crystal; symmetry; theory; result
trigonal Na₃F₅; P-3m1; r2SCAN meta-GGA; "optical dielectric constant 2.01; frequency of the lowest Γ-point optical mode 62 cm⁻¹; highest Γ-point phonon frequency including LO–TO splitting 681 cm⁻¹"
tetragonal Nb₃Te₂; I4/mmm; r2SCAN+rVV10; "spin polarization of the current (negative for minority spin) 0.0 %; RMS Fermi velocity vF,rms 5.45 10⁵ m/s; minimum plasma frequency over all directions 1.53 eV; ρ0λ 17.5 10⁻¹⁶ Ω m²; product of bulk resistivity and mean free path along the most favourable axis 12.4 10⁻¹⁶ Ω m²; resistivity–mean free path product along the least favorable axis 95.1 10⁻¹⁶ Ω m²"